First-principles data

| Formula | Space group | System | measured | Method | Remark | ΔEf [eV] |
|---|---|---|---|---|---|---|
| Pb₂SSe | R3̄m | neutral vacancy on the S sublattice, 28-atom supercell, elemental reference states | - | DFT-PBE | doubtful | 1.78 |
| CuV2O6 | P-1 | neutral O vacancy (site 3 of 3), 36-atom cell, from the pure elements | - | DFT-PBEsol | - | 2.64 |
| Ga₂TeSe | P6̄m2 | neutral Li in an interstitial position, 32-atom supercell, elemental reference states | - | r²SCAN+D4 | doubtful: it includes the strain energy of another functional's geometry | -0.49 |
| InSc₃N₄ | Cmmm | neutral vacancy on the N sublattice (next to 1 In and 5 Sc), 32-atom supercell, elemental reference states | - | DFT-PBEsol | - | 3.16 |
| chalcopyrite MgSiN2 | I-42d | neutral Si vacancy, 32-atom cell, from the pure elements | - | PBE+D3(BJ) | doubtful: it includes the strain energy of another functional's geometry | 11.57 |
| Ge3Si | P-1 | neutral Si-on-Ge antisite (site 1 of 3), 32-atom cell, Ge-rich | - | DFT (LDA) | doubtful | -0.03 |
| Sn₂RbKO₃ | R3̄m | neutral vacancy on the K sublattice, 28-atom supercell, elemental reference states | - | DFT-PBE | - | 2.34 |
| Sn₃Pt₂ | P6₃/mmc | neutral H in an interstitial position, supercell of 30 atoms, under platinum-rich conditions | - | DFT-r2SCAN | doubtful: it includes the strain energy of another functional's geometry | 1.08 |
| TiZrN | Cmmm | neutral vacancy on the Zr sublattice, 24-atom supercell, elemental reference states | - | DFT-r2SCAN | doubtful: it includes the strain energy of another functional's geometry | 3.90 |
| trigonal Te | - | neutral Te vacancy, 27-atom supercell, elemental reference states | Te (P3121): vacancy formation energy 0.8 eV (single crystal, approximate, from quenched-in acceptor concentration attributed to vacancies, quenching) | WC | doubtful: it includes the strain energy of another functional's geometry | 1.26 |
| Rh₄CdZnO₈ | F4̄3m | neutral vacancy on the Rh sublattice, 28-atom supercell, elemental reference states | - | DFT-PBEsol | doubtful | 1.23 |
| Si2CGe | R3m | neutral C-on-Ge antisite, 28-atom cell, from the pure elements | - | DFT-PBE | - | 4.20 |